Calculated properties

crystal & space group & method & remark & result \\
\hline
2H-MoTe2 & P63/mmc & HSE06 + SOC & - & undoped Seebeck coefficient with scattering by density of states (600 K) -309 μV/K; undoped Seebeck coefficient with scattering by density of states (900 K) -174 μV/K \\
Tl2O & R-3m & r2SCAN + SOC & The undoped crystal's own electrons and holes change the coefficient by 10 μV/K or more up to 10¹⁸ per cm³ at 600 K and up to 10¹⁹ at 900 K, and the second set's often at heavier doping and lower temperature too. Those values, of which some even have their sign reversed, hang on the gap, and on giving electrons and holes the same relaxation time. r2SCAN usually makes a gap too narrow. HSE06 gives these bands a gap of 0.89 eV & undoped Seebeck coefficient with scattering by density of states (600 K) -579 μV/K; undoped Seebeck coefficient with scattering by density of states (900 K) -394 μV/K \\
Ca3HfZr2N6 & C2/m & r2SCAN + SOC & The undoped crystal's own electrons and holes change the coefficient by 10 μV/K or more up to 10¹⁸ per cm³ at 900 K, and the second set's often at heavier doping and lower temperature too. Those values hang on the gap, and on giving electrons and holes the same relaxation time. r2SCAN usually makes a gap too narrow. HSE06 gives these bands a gap of 1.38 eV & undoped Seebeck coefficient with scattering by density of states (600 K) -209 μV/K; undoped Seebeck coefficient with scattering by density of states (900 K) -221 μV/K \\
PbS2 & Pa-3 & r2SCAN + SOC & The undoped crystal's own electrons and holes change the coefficient by 10 μV/K or more up to 10¹⁹ per cm³ at 900 K, and the second set's often at heavier doping and lower temperature too. Those values hang on the gap, and on giving electrons and holes the same relaxation time. r2SCAN usually makes a gap too narrow. HSE06 gives these bands a gap of 1.00 eV & undoped Seebeck coefficient with scattering by density of states (600 K) 591 μV/K; undoped Seebeck coefficient with scattering by density of states (900 K) 410 μV/K \\
TlAgI2 & I4/mcm & r2SCAN + SOC & - & undoped Seebeck coefficient with scattering by density of states (900 K) -834 μV/K \\
NiP2Se6 & C2 & HSE06 + SOC & - & undoped Seebeck coefficient with scattering by density of states (300 K) 860 μV/K; undoped Seebeck coefficient with scattering by density of states (600 K) 424 μV/K; undoped Seebeck coefficient with scattering by density of states (900 K) 255 μV/K \\
HgTe & P3_221 & r2SCAN + SOC & The undoped crystal's own electrons and holes change the coefficient by 10 μV/K or more up to 10¹⁸ per cm³ at 600 K and up to 10¹⁹ at 900 K, and the second set's often at heavier doping and lower temperature too. Those values, of which some even have their sign reversed, hang on the gap, and on giving electrons and holes the same relaxation time. r2SCAN usually makes a gap too narrow. HSE06 gives these bands a gap of 0.89 eV & undoped Seebeck coefficient with scattering by density of states (600 K) -512 μV/K; undoped Seebeck coefficient with scattering by density of states (900 K) -336 μV/K \\
Ba3Si4 & P4_2/mnm & HSE06 + SOC & - & undoped Seebeck coefficient with scattering by density of states (300 K) -554 μV/K; undoped Seebeck coefficient with scattering by density of states (600 K) -304 μV/K; undoped Seebeck coefficient with scattering by density of states (900 K) -218 μV/K \\
half-Heusler ZrRhBi & - & HSE06 + SOC & - & undoped Seebeck coefficient with scattering by density of states (600 K) 890 μV/K; undoped Seebeck coefficient with scattering by density of states (900 K) 561 μV/K \\
Tl4GeS4 & Cc & r2SCAN + SOC & - & undoped Seebeck coefficient with scattering by density of states (900 K) -603 μV/K \\
SrAu2GeSe4 & I222 & r2SCAN + SOC & The undoped crystal's own electrons and holes change the coefficient by 10 μV/K or more up to 10¹⁸ per cm³ at 900 K, and the second set's often at heavier doping and lower temperature too. Those values hang on the gap, and on giving electrons and holes the same relaxation time. r2SCAN usually makes a gap too narrow. HSE06 gives these bands a gap of 1.11 eV & undoped Seebeck coefficient with scattering by density of states (600 K) -85 μV/K; undoped Seebeck coefficient with scattering by density of states (900 K) -4 μV/K \\
Sr5Bi2O2 & P4/mmm & HSE06 + SOC & - & undoped Seebeck coefficient with scattering by density of states (300 K) 381 μV/K; undoped Seebeck coefficient with scattering by density of states (600 K) 112 μV/K; undoped Seebeck coefficient with scattering by density of states (900 K) 18 μV/K \\
Ag6Te2Se & C2/m & HSE06 + SOC & - & undoped Seebeck coefficient with scattering by density of states (300 K) -2 μV/K; undoped Seebeck coefficient with scattering by density of states (600 K) -116 μV/K; undoped Seebeck coefficient with scattering by density of states (900 K) -100 μV/K \\
Ba5Sb2O2 & P4/mmm & r2SCAN + SOC & The undoped crystal's own electrons and holes change the coefficient by 10 μV/K or more up to 10¹⁸ per cm³ at 600 K and up to 10¹⁹ at 900 K, and the second set's often at heavier doping and lower temperature too. Those values hang on the gap, and on giving electrons and holes the same relaxation time. r2SCAN usually makes a gap too narrow. HSE06 gives these bands a gap of 0.68 eV & undoped Seebeck coefficient with scattering by density of states (300 K) 57 μV/K; undoped Seebeck coefficient with scattering by density of states (600 K) -19 μV/K; undoped Seebeck coefficient with scattering by density of states (900 K) -58 μV/K \\
hexagonal Cu3P & - & r2SCAN + SOC & The undoped crystal's own electrons and holes change the coefficient by 10 μV/K or more up to 10²¹ per cm³ at 300 K, up to 10²¹ at 600 K and up to 10²¹ at 900 K, and the second set's often at heavier doping and lower temperature too. Those values hang on the overlap, and on giving electrons and holes the same relaxation time. r2SCAN can close a real gap & undoped Seebeck coefficient with scattering by density of states (300 K) 0 μV/K; undoped Seebeck coefficient with scattering by density of states (600 K) 14 μV/K; undoped Seebeck coefficient with scattering by density of states (900 K) 18 μV/K \\
chalcopyrite ZnGeSb2 & - & r2SCAN + SOC & The undoped crystal's own electrons and holes change the coefficient by 10 μV/K or more up to 10¹⁸ per cm³ at 300 K, up to 10¹⁹ at 600 K and up to 10²⁰ at 900 K, and the second set's often at heavier doping and lower temperature too. Those values, of which some even have their sign reversed, hang on the gap, and on giving electrons and holes the same relaxation time. r2SCAN usually makes a gap too narrow. HSE06 gives these bands a gap of 0.47 eV & undoped Seebeck coefficient with scattering by density of states (300 K) -126 μV/K; undoped Seebeck coefficient with scattering by density of states (600 K) -72 μV/K; undoped Seebeck coefficient with scattering by density of states (900 K) -49 μV/K \\